First-principles data

With vdW-DF2, we obtain for CaIrNiSi2 (I-4m2) a formation energy of -0.70 eV per atom.
Calculations on Cu3CdZn2O6 (P3m1) with MACE-MPA-0 (machine-learned potential) yield a formation energy of -0.96 eV per atom.
With MACE-MPA-0 (machine-learned potential), we obtain for WMo5N3 (P3m1) a formation energy of -0.20 eV per atom.
Calculations on CaSc2Te3 (P-3m1) with SevenNet-l3i5 (machine-learned potential) yield a formation energy of -1.31 eV per atom.
With PBEsol, we obtain for InAl4BP6 (P3m1) a formation energy of -0.32 eV per atom.
Calculations on YZr2B6 (P6/mmm) with optB86b-vdW yield a formation energy of -0.91 eV per atom.
With r2SCAN, we obtain for Cs2AgF5 (P4/mmm) a formation energy of -2.17 eV per atom.
Calculations on CdZn3Te2Se2 (Pmm2) with LDA yield a formation energy of -0.48 eV per atom.